Simulation summary

According to PBEsol, Reuss's bound at 300 K, La3VSb5 in P63/mcm has a PBEsol-calculated K_Reuss at 300 K of 61.8 GPa.

At the PBEsol, Reuss's bound at 300 K level, La₃Th₅ in Im-3m shows a PBEsol-calculated K_Reuss at 300 K of 42.7 GPa.

At the PBEsol, Reuss's bound at 300 K level, TbPd₂PtSi in P4mm shows a PBEsol-calculated K_Reuss at 300 K of 143.8 GPa.

According to PBEsol, Reuss's bound at 300 K, Be₂SiC₂ in P4₂/nmc has a PBEsol-calculated K_Reuss at 300 K of 188.8 GPa.

At the PBEsol, Reuss's bound at 300 K level, TaRuSb in F-43m shows a PBEsol-calculated K_Reuss at 300 K of 189 GPa.

According to PBEsol, Reuss's bound at 300 K, Mg₃Rh₅ in Im-3m has a PBEsol-calculated K_Reuss at 300 K of 154.1 GPa.

At the PBEsol, Reuss's bound at 300 K level, Pd3Tl2S2 in R-3m shows a PBEsol-calculated K_Reuss at 300 K of 61 GPa.

At the PBEsol, Reuss's bound at 300 K level, Zr₅CuBi₃ in P6₃/mcm shows a PBEsol-calculated K_Reuss at 300 K of 110.5 GPa.

According to PBEsol, Reuss's bound at 300 K, NaEr2Hg6 in P6/mmm has a PBEsol-calculated K_Reuss at 300 K of 52.2 GPa.

According to PBEsol, Reuss's bound at 300 K, KAu2Si2 in I4/mmm has a PBEsol-calculated K_Reuss at 300 K of 70.2 GPa.

According to PBEsol, Reuss's bound at 300 K, Ac₄PdTl₁₂ in Im-3m has a PBEsol-calculated K_Reuss at 300 K of 49.1 GPa.

At the PBEsol, Reuss's bound at 300 K level, Ti₅CuSb₃ in P6₃/mcm shows a PBEsol-calculated K_Reuss at 300 K of 126.1 GPa.

According to PBEsol, Reuss's bound at 300 K, ScNiAl2 in Cmcm has a PBEsol-calculated K_Reuss at 300 K of 108 GPa.

At the PBEsol, Reuss's bound at 300 K level, Ho₂BeO₃(CO₃) in R32 shows a PBEsol-calculated K_Reuss at 300 K of 107 GPa.

According to PBEsol, Reuss's bound at 300 K, HoZn₃ in Pnma has a PBEsol-calculated K_Reuss at 300 K of 80.4 GPa.

According to PBEsol, Reuss's bound at 300 K, PrMgPdZn₃ in R3m has a PBEsol-calculated K_Reuss at 300 K of 81.4 GPa.

At the PBEsol, Reuss's bound at 300 K level, ZrNbSi in I4/mmm shows a PBEsol-calculated K_Reuss at 300 K of 156.8 GPa.

At the PBEsol, Reuss's bound at 300 K level, BaMg2Au4 in I4/mmm shows a PBEsol-calculated K_Reuss at 300 K of 68.4 GPa.

According to PBEsol, Reuss's bound at 300 K, SrTa₂O₆ in P-31m has a PBEsol-calculated K_Reuss at 300 K of 84.2 GPa.

According to PBEsol, Reuss's bound at 300 K, Zr5Pb3Sb in P63/mcm has a PBEsol-calculated K_Reuss at 300 K of 104 GPa.

At the PBEsol, Reuss's bound at 300 K level, La₃LuO in Pm-3m shows a PBEsol-calculated K_Reuss at 300 K of 58 GPa.

At the PBEsol, Reuss's bound at 300 K level, Ta₂MoB₂ in P4/mbm shows a PBEsol-calculated K_Reuss at 300 K of 290 GPa.

According to PBEsol, Reuss's bound at 300 K, ScRu₂Al in Fm-3m has a PBEsol-calculated K_Reuss at 300 K of 175.3 GPa.

At the PBEsol, Reuss's bound at 300 K level, LaOs₄Sb₁₂ in Im-3 shows a PBEsol-calculated K_Reuss at 300 K of 108.1 GPa.